Cm(IO3)3 (space group P21/c) by r2SCAN => cell volume per atom 16.0 Å³ per atom
orthorhombic CsFe(HPO<sub>4</sub>)F<sub>2</sub> (space group No. 20) by r²SCAN+U => energy separation to the next valence band of the same spin 0.00 eV
monoclinic Sr<sub>2</sub>PdRhO<sub>6</sub> (space group No. 12) by r2SCAN => maximum spin moment within an atomic sphere 0.61 Bohr magnetons
monoclinic calcium thiosilicate (space group No. 11) by r2SCAN => cell volume per atom 22.3 Å³ per atom
monoclinic C<sub>10</sub>H<sub>16</sub>ClCuN<sub>4</sub>S<sub>2</sub> (space group No. 15) by r²SCAN+rVV10 => 2p-projected electron count per C site in the occupied bands 2.8, VBM-referenced center of mass of the occupied C 2p partial DOS -6.42 eV, 3p-projected electron count per S site in the occupied bands 4.5, VBM-referenced center of mass of the occupied S 3p partial DOS -2.87 eV, 3p-projected electron count per Cl site in the occupied bands 5.7, VBM-referenced center of mass of the occupied Cl 3p partial DOS -2.64 eV
CdI2-type magnesium iodide (space group No. 164) by r²SCAN+rVV10 shifted to the HSE06 gap => photon energy hν at the 1 per micron onset of direct absorption 4.81 eV, calculated excess of the optical onset over the energy gap 0.36 eV, photon energy hν at the 10 per micron onset of direct absorption 5.14 eV, linear absorption coefficient (direct transitions, 589 nm) 0.00 per μm, photovoltaic efficiency limit of a 0.5 μm film from direct optical transitions 0.0 %
monoclinic KSn<sub>2</sub>Se<sub>4</sub> (space group No. 8) by r²SCAN+rVV10 => distance between the nearest tin and selenium atoms 2.48 Å, distance between the nearest potassium and selenium atoms 3.27 Å
TmPaN2Se (space group I4mm) by r2SCAN => electron effective mass m<sub>n</sub>* (density of states) 1.5 m₀, effective DOS N<sub>c</sub> (T = 300 K) 4.7e+19 cm^-3, spacing of the two lowest CBs 0.20 eV, hole effective mass 0.68 m₀, hole DOS effective mass 1.7 m₀, effective density of states in the valence band at 300 K 5.5e+19 cm^-3
ScCrBr6 (space group P-31c) by r²SCAN+U+rVV10 shifted to the HSE06 gap => n<sub>⊥c</sub> (λ = 589 nm) 2.21, refractive index n<sub>c</sub> at 589 nm 2.11
hexagonal LiDySn (space group No. 186) by r2SCAN => real relative permittivity (n² − k²) at 633 nm 1.9, Im(ε) at 633 nm 23
Y3Pt4In4 (space group Immm) by r2SCAN => Y 4d partial density of states at the Fermi level per eV per Y atom 0.75, Pt 5d partial density of states at the Fermi level per eV per Pt atom 0.18, In 5s partial density of states at the Fermi level per eV per In atom 0.051, In 5p partial density of states at the Fermi level per eV per In atom 0.41
monoclinic KMnInBr<sub>4</sub> (space group No. 11) by HSE06 => calculated smallest valence-to-conduction band separation at the same k-point 4.13 eV
NaLi2IrCl6 (space group R3) by r2SCAN => energy separation ΔE to the next valence band 0.02 eV
tetragonal Sc<sub>4</sub>RhGa<sub>3</sub> (space group No. 123) by r2SCAN => product of resistivity and electron mean free path along the least favourable axis 27.5 ×10⁻¹⁶ Ω m²
triclinic Li<sub>4</sub>V<sub>5</sub>O<sub>10</sub> (space group No. 1) by r²SCAN+U => [101]-direction electron mass 5.0 m₀, effective electron mass at 24° to the [10−1] direction 39 m₀
Ba2SrYSe4 (space group P2/m) by r²SCAN+rVV10 => main component V<sub>zz</sub> of the EFG tensor at Sr 1.83 ×10²¹ V/m², (V<sub>xx</sub> − V<sub>yy</sub>)/V<sub>zz</sub> at the Sr site 0.45, magnitude of the Sr quadrupole coupling constant 13.5 MHz, highest Sr NQR frequency 2.21 MHz, main component V<sub>zz</sub> of the EFG tensor at Y 1.32 ×10²¹ V/m², (V<sub>xx</sub> − V<sub>yy</sub>)/V<sub>zz</sub> at the Y site 0.81